Calculated properties

Crystal	Symmetry	Case	Theory	Calculated Eg [eV]
CsLiGa2Te2S2	P-1	-	r²SCAN+rVV10	1.82
Zn₁₁SnTe₈Se₄	P1, triclinic	-	DFT-HSE06	1.21
NaCu2O4	I41/a	-	r²SCAN+U+rVV10	0.00
Be₇AlAsTe₇	Pmm2, orthorhombic	start: r²SCAN	GW (G₀W₀@r²SCAN)	2.95